Computed values

At the transition-state theory on HSE06-D3(BJ)//r2SCAN+rVV10 level, H2O adsorbed on a full inhibitor layer of 2,2,6,6-tetramethyl-3,5-heptanedione (enol) (bound by Hthd + OH* → C11H19O2* + H2O; 1.4 per nm²) on amorphous SiO2 film surface with an areal OH density of 4.1/nm² (1.45 nm² cell, gas at 10 Pa) (remark: r2SCAN+rVV10 missed its lab check on layers' densities and losses; one patch of a glass that a learned potential made; the reference surface relaxed to a lower form; the slab has a lower form) shows a lg θeq for molecular adsorption at 250 °C, with no reactions considered of -8.2. According to HSE06 on r2SCAN geometries, an In atom (neighbours O at 2.16, 2.18, 2.19 and 2.33 Å; H at 1.73 Å; nearest metal In at 3.16 Å; 1.73 Å from the defect) at interstitial H (charge -1; as H on metal; nearest metals In at 1.7 Å, Ga at 3.1 Å, Ga at 3.5 Å, Zn at 3.7 Å and Ga at 3.7 Å) in reduced-density amorphous InGaZnO4 (ρ = 5.24 g cm⁻³) (remark: such values missed their lab check, which had only other elements; a learned potential made the glass; usually not the lowest form at this charge; the sign means little, as η is near 1) has a ¹¹⁵In NQCC (C_Q) of -477 MHz and an asymmetry parameter η of the electric field gradient tensor of 0.97. At the r2SCAN+rVV10 level, a C atom (bonded to 2 H, O and C) of intact adsorbed SiMe3(OEt) on (-111)-oriented monoclinic HfO2 after surface hydroxylation (2.3 × 10¹⁴ terminal and 2.3 × 10¹⁴ bridging OH groups/cm²) (coverage 0.76 per nm²) shows a shortest C–H bond length of 1.08 angstrom, a maximum bond distance r_max(C–H) of 1.09 angstrom, a C-O bond distance of 1.47 angstrom, a C–C bond length of 1.51 angstrom and a vertical distance above the highest heavy atom of the adsorbate-free surface of 1.3 angstrom. At the r2SCAN on r2SCAN+rVV10 geometries level, a surface Si atom (bonded to 3 Si, and to C of the adsorbate; level with the adsorbate-free surface's top heavy atom) beside reacted CH2 (turned into CH3 (with H from the slab, on Si)) on 2×1-reconstructed Si(100) slab with both atoms of every dimer singly H-terminated (coverage 0.85 per nm²) (remark: other products may be lower) shows a Bader atomic charge q(Si) in the electronic ground state of 0.78 e and a QTAIM charge of Si in the presence of the core hole, including the hole's charge of -0.68 e.